| Compound | Symmetry | System | Functional | Remark | Energy of substitution [eV] |
|---|---|---|---|---|---|
| AuNNb3 | R-3m | Al substitutional on Au, 1 in 7 | DFT (r2SCAN) | - | 0.0 |
| TlSe-type In0.5Ga0.5Te | - | Ge substitutional on Ga, 1 in 8 | DFT (LDA) | doubtful: it includes the strain energy of another functional's geometry | 1.0 |
| ordered Ti2Sn0.5Si0.5N | P-6m2 | P substitutional on N, 1 in 8 | PET-OMat-S (machine-learned potential) | - | 2.5 |
| ordered AlP0.2Sb0.8 | Cm | Ge substitutional on P, 1 in 5 | r2SCAN+rVV10 | doubtful | 1.7 |
| In2Al2PSb3 | Pm | Ge substituting for Sb (site 1 of 3), 1 in 12 | DFT (PBEsol) | doubtful | 0.3 |
| HfMoN2 | P312 | In substitutional on Mo (site 3 of 3), 1 in 9 | PET-MAD-S 1.6 (machine-learned potential) | - | 2.8 |
| β-Li3PO4 | Pmn21 | Br substituting for O (site 3 of 3), 1 in 16 | optPBE-vdW | - | 6.3 |
| MoN3Sr | P1 | As substitutional on N (site 4 of 6), 1 in 18 | PET-OMat-S (machine-learned potential) | - | 2.3 |